HSE06 on r2SCAN geometries gives an O atom (bonded to 1 In and 2 Ga; 3.96 Å from the defect) at interstitial H (charge -1; as H on metal; nearest metals Zn at 1.6 Å, In at 2.1 Å, Zn at 2.8 Å, In at 3.0 Å and Ga at 3.3 Å) in glassy InGaZnO4 (remark: such values missed their lab check; a learned potential made the glass; usually not the lowest form at this charge) a quadrupole coupling C_Q of ¹⁷O of -3.87 MHz.